a-InGaZnO4 at a low density of 5.24 g/cm³, Ga atom (bonded to 4 O at 1.83 to 1.85 Å), defect-free, quenched sample 3 by DFT-r2SCAN (remark: such values missed their lab check; a learned potential made the glass) -> nuclear quadrupole coupling constant C_Q of ⁷¹Ga -11.5 MHz, η (EFG) 0.83
amorphous Ga2O3, Ga atom (bonded to 5 O; to 4 O without the defect; 3.18 Å from the defect) at interstitial H (charge +1; as a hydroxyl; nearest metals Ga at 2.3 Å, Ga at 2.6 Å, Ga at 2.7 Å, Ga at 2.8 Å and Ga at 2.9 Å) by HSE06 on r2SCAN geometries (remark: such values missed their lab check; a learned potential made the glass; includes a lasting rearrangement of the glass) -> nuclear quadrupole coupling constant C_Q of ⁷¹Ga 22.8 MHz
amorphous Ga-Zn-O with Ga:Zn = 5:1, Ga atom (bonded to 4 O; 3.54 Å from the defect) at an O vacancy (charge +2; the missing O was bonded to 3 Ga; nearest metals Ga at 2.3 Å, Ga at 2.3 Å, Ga at 2.6 Å, Ga at 2.8 Å and Ga at 3.5 Å) by HSE06 on r2SCAN geometries (remark: such values missed their lab check; a learned potential made the glass) -> nuclear quadrupole coupling constant C_Q of ⁷¹Ga -16.8 MHz
amorphous In-Ga-Zn oxide (In:Ga:Zn = 1:3:2), Ga atom (bonded to 5 O at 1.87 to 2.00 Å) (the lower in coupling of 2 such), defect-free, quenched sample 7 by LAK on r2SCAN geometries (remark: such values missed their lab check; a learned potential made the glass) -> nuclear quadrupole coupling constant C_Q of ⁷¹Ga -20.6 MHz